{"compound": "acetic acid/W(110) adsorption system with a clean substrate surface", "system": "coverage 0.88 per nm², intact", "method": "vdW-DF2", "remark": "at best metastable, as a reacted form is lower in r2SCAN+rVV10", "shortest C-W bond length between adsorbate and surface [Å]": 2.25}